First-principles data

## Mo(110), with half a layer of O in threefold hollows (2×1), S atom (bonded to H and C, and to Mo of the surface; donating an H bond to O) of intact adsorbed MeSH, coverage 0.89 per nm²
PBEsol ΔSCF on r2SCAN+rVV10 geometries results
remark: its lab check passed, but had no case like this; at best metastable, as a reacted form is lower
E_B(S 2p3/2) (E_F = 0, calibrated to one experimental line): 163.75 eV

## α-cristobalite SiO2(101) with 4.9 single silanols per nm², S atom (in a molecule with no bond to the surface; bonded to 3 O and C) of intact adsorbed MeSO3H, coverage 0.61 per nm²
PBEsol ΔSCF on r2SCAN+rVV10 geometries results
remark: its lab check passed, but had no case like this
binding energy E_b of the sulfur 2p3/2 level with respect to the vacuum level of the surface without adsorbates (calibrated to one measured line): 173.99 eV

## bare Ru(0001), S atom (in C4H9S; bonded to C, and to 3 Ru of the surface) of reacted BuSH (split into C4H9S (on Ru) and H (on Ru)), coverage 0.99 per nm²
RPBE ΔSCF on r2SCAN+rVV10 geometries results
remark: its lab check passed, but had no case like this; other products may be lower
E_B(S 2p3/2) (E_F = 0, calibrated to one experimental line): 162.80 eV

## Si(100)-(2×1), with one H on each dimer atom, S atom (bonded to 2 Si of the surface) of adsorbed atomic S, coverage 0.85 per nm²
PBEsol ΔSCF on r2SCAN+rVV10 geometries results
remark: its lab check passed, but had no case like this; a bond of the surface opens
binding energy E_b of the sulfur 2p3/2 level with respect to the vacuum level of the surface without adsorbates (calibrated to one measured line): 166.60 eV